Simulation summary

Crystal, System, Theory, Remark, ΔE_el(quartet → doublet) [eV]
gaseous MoCp2⁺, "quartet, cation of: bis(cyclopentadienyl)molybdenum", ωB97M-V//ωB97X-D3(BJ), "the doublet is spin-contaminated, so the true gap may differ much", 0.59
gaseous RhHF2⁺, "quartet, cation of: difluorohydridorhodium", ωB97M-V//ωB97X-D3(BJ), -, 0.35
gaseous RuCl(OH)⁺, "quartet, cation of: chloro(hydroxo)ruthenium", B2GP-PLYP-D3(BJ)//ωB97X-D3(BJ), "the doublet is spin-contaminated, so the true gap may differ much", 0.51
gaseous Ni(OH)(Me-amd)⁺, "quartet, cation of: (N,N'-dimethylacetamidinato)(hydroxo)nickel", PBE0-D3(BJ)//ωB97X-D3(BJ), "the doublet is spin-contaminated, so the true gap may differ much; a ground state's spin is unsure", 0.09
gaseous ReO(OMe)⁺, "quartet, cation of: methoxooxorhenium", B2GP-PLYP-D3(BJ)//ωB97X-D3(BJ), "the doublet is spin-contaminated, so the true gap may differ much", 0.49
gaseous PdOBr, name: bromooxopalladium, PBE0-D3(BJ)//ωB97X-D3(BJ), "the doublet is spin-contaminated, so the true gap may differ much", 0.27
gaseous Mo(cod)⁺, "quartet, cation of: (1,5-cyclooctadiene)molybdenum", ωB97M-V//ωB97X-D3(BJ), a ground state's spin is unsure, 0.06
gaseous Fe(CO)3(NCMe)⁺, "quartet, cation of: (acetonitrile)tricarbonyliron", PBE0-D3(BJ)//ωB97X-D3(BJ), a ground state's spin is unsure, 0.05